Crystal, Symmetry, Case, lab value, Method, Remark, Result
monoclinic Y2O3, C2/m, start: r²SCAN, Y2O3 (Ia-3): band gap = 5.6 eV (approximate value), GW (G0W0 from r2SCAN), -, calculated bandgap energy 6.3 eV
Sr3LaWN5, P-1, -, -, r²SCAN, -, volume 18 Å^3/atom
monoclinic CrRuTe₃, P2/c, -, -, r2SCAN+rVV10, the magnetic order is undecided, magnetic moment per atom 0.6 μ_B/atom
rhombohedral Mo₂O₃, R-3c, -, -, spin-polarised G0W0 from HSE06 (with PBEsol+U's spin-orbit coupling added), -, energy separation between spin-up and spin-down conduction band minima from one-shot GW on HSE06 with spin-orbit interaction 0.00 eV; SOC-corrected G₀W₀ bandgap (HSE06 starting point) 2.73 eV; E(lowest empty d) − E_CBM (G₀W₀/HSE06 + SOC) 0.00 eV